Simulation summary

formula, system, method, mean scandium–phosphoryl oxygen bond length [Å], mean Sc–O(H2O) bond length [Å], number of H-bonds donated to outer-shell waters, no. of H-bonds accepted from outer H₂O
aqueous [Sc(C2H7O7P2)(H2O)6]²⁺, "square antiprismatic, singlet, ligand bound by 2 phosphoryl O, protonated at alcohol O and phosphoryl O ×3; ligand, in any protonation state: 1-hydroxyethane-1,1-diphosphonate", B3LYP-D4/C-PCM with 12 explicit outer waters, 2.143, 2.286, 12, 6